Calculated properties

CoNi [P-6m2], (11-20) surface, 8.6 Å film; PBEsol; magnetic moment 1.26 μB/atom
CoFe2Pd(110) surface [P4/mmm, #123], 3.8 Å thick film; PBE; magnetic moment 2.00 μB/atom
RuCoNi2 [Cm]; WC; magnetic moment 0.52 μB/atom
CoNiSi(110) surface [F-43m, #216], 3.8 Å thick film; PBE; magnetic moment 0.44 μB/atom
CoRuSi2(100) surface [P21, #4], 13.8 Å thick film; r2SCAN; magnetic moment 0.15 μB/atom
NbO4V [Cmmm, #65]; optB88-vdW; magnetic moment 0.31 μB/atom
Ni [Fm-3m], (001) surface, 3.5 Å film; PBEsol; magnetic moment 0.70 μB/atom
AgAs2CeZn [P3m1, #156]; PBE; magnetic moment 0.20 μB/atom
CoRh, (001)-oriented film, ~8 Å thick ({10-11} of the parent hexagonal lattice), outermost Co replaced by Pt; PBE; magnetic moment 0.72 μB/atom
Heusler-type Mn3Si(110) surface, 7.9 Å thick film; PBEsol (remark: doubtful); magnetic moment 0.85 μB/atom
CoFe2Ni(110) surface [P4/mmm, #123], 8.2 Å thick film; PBE; magnetic moment 2.00 μB/atom
CdCl2-type Cl2Co, 2D sheet, N = 2 layers; PBE; magnetic moment 1.00 μB/atom
AsFe2I [P-6m2, #187]; PBE; magnetic moment 1.02 μB/atom
B2CoFe [Pmc21, #26]; PBEsol; magnetic moment 0.26 μB/atom
CrNiO4 [C2/m, #12]; LDA; magnetic moment 0.32 μB/atom
Ag3Co [Pm-3m, #221]; RPBE; magnetic moment 0.42 μB/atom
AsLiMnO4 [Pnma, #62]; WC (remark: not the ground state); magnetic moment 0.71 μB/atom
Fe3CoPdNi [Amm2], (010) surface, 7.1 Å film; r2SCAN+rVV10; magnetic moment 1.94 μB/atom
CCrN3Ti3(010) surface [Cm, #8], 7.5 Å thick film; PBEsol; magnetic moment 0.13 μB/atom
AlMn2Zn(110) surface [P4/mmm, #123], 3.8 Å thick film; LDA; magnetic moment 1.73 μB/atom
CdCoO6Sn2 [R3, #146]; revTPSS; magnetic moment 0.30 μB/atom
Se2V [P-3m1, #164]; PBE+D3(BJ) (remark: not the ground state); magnetic moment 0.12 μB/atom
fcc Co(001) surface, 10.4 Å thick film; PBEsol; magnetic moment 1.68 μB/atom
Co2FeNi2, (100)-oriented film, thickness: approx. 11 Å, indexing: ordered cell, substitution: Pt for outermost Co; PBEsol; magnetic moment 1.28 μB/atom
Sr2HfRuO6 [I4/m], (100) surface, 11.2 Å film; PW91; magnetic moment 0.20 μB/atom
CMo3N3Ti [P3m1, #156]; HSEsol; magnetic moment 0.09 μB/atom
Co2FeMn [Immm, #71]; PBEsol; magnetic moment 2.18 μB/atom
MnPtSb [F-43m], (110) surface, 6.6 Å film; r2SCAN+rVV10; magnetic moment 1.36 μB/atom
FeNi, (110)-oriented film, roughly 9 Å in thickness, a {100} face of the cubic parent, outermost iron substituted with copper; optB86b-vdW; magnetic moment 1.13 μB/atom
CsMn2P2 [I4/mmm, #139]; LDA; magnetic moment 0.68 μB/atom
FeSe, (10-10) film, about 10 Å thick, with Te for the outermost Se; PBE; magnetic moment 0.93 μB/atom
Ga2InMn3Ni6(10-10) surface [P-3m1, #164], 10.8 Å thick film; r2SCAN; magnetic moment 1.21 μB/atom